Calculated properties

With r²SCAN+U, we obtain for Cr2ScYO8 in F222 a density of 4.09 g/cm^3.

When NbOCl3 (P42/mnm) is measured, the density is 3.05 g/cm³. With r²SCAN+rVV10, we obtain for NbOCl3 in P42/mnm a density of 3.17 g/cm^3.

Calculations on Co2NiSe6 in C2/m with r²SCAN+rVV10 (remark: elastically unstable) yield a density of 6.34 g/cm^3.

Calculations on Ta5Ge3 in P63/mcm with r²SCAN yield a density of 14 g/cm^3.

Calculations on LaAu3Ge in Cm with r²SCAN yield a density of 12.3 g/cm^3.

With r²SCAN, we obtain for Ir3Y5 in P63/mcm a density of 9.07 g/cm^3.

Calculations on PtPd3La2As4 in P-4m2 with r²SCAN yield a density of 9.19 g/cm^3.

With r²SCAN, we obtain for TiCr2In2S6 in C2/m a density of 4.09 g/cm^3.

Calculations on Cu4SrAs2 in R-3m with r²SCAN (remark: elastically unstable) yield a density of 6.93 g/cm^3.

With r²SCAN, we obtain for Ba2PtAg3Sn4 in P-4m2 a density of 8.02 g/cm^3.

With r²SCAN, we obtain for InLaOSe2 in Aem2 a density of 6.13 g/cm^3.

Calculations on Ta3O7F in Cmmm with r²SCAN yield a density of 8.36 g/cm^3.

With r²SCAN, we obtain for Pd4B in I41/amd a density of 10.6 g/cm^3.

With r²SCAN+rVV10, we obtain for BiN2F5 in Immm a density of 4.04 g/cm^3.

Calculations on PuOSe in P4/nmm with r²SCAN yield a density of 10.7 g/cm^3.

Calculations on CuBaTe2Se4 in I-42m with r²SCAN+rVV10 yield a density of 5.88 g/cm^3.